Simulation summary

PBEsol on HSE06 geometries run on m-hafnia, Cu-Sr pair (Cu_i–Sr_Hf), charge 0, spin 1/2, about C1 symmetry, nucleus: O with 1 Cu at 1.90 Å, 2 Hf at 2.11 to 2.12 Å and 1 Sr at 2.42 Å, 1.9 Å from the atom with the most spin finished: isotropic hyperfine interaction with the oxygen-17 nucleus = -23.3 MHz, anisotropic ¹⁷O hyperfine coupling constant b (A∥ = a + 2b) = -18.5 MHz, nuclear quadrupole coupling constant of ¹⁷O = 4.63 MHz, Voronoi atomic spin population ρ = 0.113 electrons
DFT-HSE06 run on monoclinic zirconium dioxide (P21/c), La-C pair (LaZr–CO), charge 0, spin 1/2, on the O site with 4 Zr at a mean 2.21 Å, about C1 symmetry, nucleus: O with 3 Zr at 2.03 to 2.16 Å, 4.55 Å from the atom with the most spin finished: isotropic hyperfine interaction with the oxygen-17 nucleus = -11.5 MHz, anisotropic ¹⁷O hyperfine coupling constant b (A∥ = a + 2b) = -2.37 MHz, nuclear quadrupole coupling constant of ¹⁷O = -0.89 MHz, asymmetry of the EFG tensor = 0.29, Voronoi atomic spin population ρ = 0.014 electrons, s-orbital spin population in the atom's PAW sphere = 0.001 electrons
DFT-HSE06 run on sapphire (aluminum oxide), vacancy-Hf pair (VO–HfAl), charge -2, spin 1/2, about C1 symmetry, nucleus: O with 4 Al at 1.86 to 2.03 Å, 3.39 Å from the atom with the most spin finished: isotropic hyperfine interaction with the oxygen-17 nucleus = -47.7 MHz, anisotropic ¹⁷O hyperfine coupling constant b (A∥ = a + 2b) = -4.85 MHz, nuclear quadrupole coupling constant of ¹⁷O = 1.95 MHz, asymmetry of the EFG tensor = 0.41, Voronoi atomic spin population ρ = 0.038 electrons, s-orbital spin population in the atom's PAW sphere = 0.005 electrons